Calculated properties

slab model of the monoclinic HfO2 (-111) surface (P21/c, free-standing, 5 cation layers), H2O uptake: 2 per 44 Å² per face
functional: one-shot HSE06 on r²SCAN+rVV10 orbitals and geometries
remark: not checked against measurements; sensitive to the arrangement of H; the k-mesh can miss a band edge
electron affinity from the bulk CBM, averaged over both surfaces: 1.52 eV

clean (110) facet of W, reaction Ta(NMe2)5 → Ta(NMe2)4* + NMe2* (Ta(NMe2)5 = pentakis(dimethylamido)tantalum) at a full inhibitor layer of (dimethylamino)trimethylsilane (bound by SiMe3(NMe2) → SiC5H14N* + ½ H2; 2.0 per nm²), less one molecule per cell,, 1.48 nm² supercell, gas pressure 10 Pa
functional: transition-state theory on optB88-vdW//r²SCAN+rVV10
remark: not checked against measurements; a product has no bond to the surface, and might desorb; the top may be a constrained point on the way into the layer; with estimated vibrations
log10 of the backward rate constant (s⁻¹) at 250 °C: 5.0

CHCCHC* dissociation to CCHCC* + H* at the (10-15) surface of ruthenium
functional: rev-vdW-DF2
remark: this method missed its lab check
reaction barrier measured from the adsorbed reactant: 0.72 eV

[FeF(OH)(H2O)4]⁺ cation in water, total spin 5/2 in an octahedral environment
functional: ωB97M-V/SMD//B3LYP-D4 with no outer waters
WBI(Fe–F): 0.43
Wiberg bond order of the Fe–hydroxide bond: 0.64
lowest Fe–O(H2O) WBI: 0.16
max Wiberg BO for Fe–aqua bonds: 0.20